Simulation summary

Compound	Symmetry	Theory	Result
copper cadmium fluoride (CuCdF₄)	I4/mcm	r2SCAN+U	average Bader volume of Cu 9.9 Å³; average Bader volume of Cd 13.2 Å³; average Bader volume of F 12.5 Å³
potassium nickel fluoride (K₂Ni₃F₈)	C2/m	r2SCAN+U	average Bader volume of K 19.6 Å³; average Bader volume of Ni 9.1 Å³; average Bader volume of F 14.8 Å³
Ba2AlSn2	C2/m	r2SCAN	average Bader volume of Ba 31.7 Å³; average Bader volume of Al 20.9 Å³; average Bader volume of Sn 48.2 Å³
InO₁₂P₃Ti₂	R3̄c	r2SCAN+U	average Bader volume of In 27.6 Å³; average Bader volume of Ti 6.8 Å³; average Bader volume of P 2.7 Å³; average Bader volume of O 15.5 Å³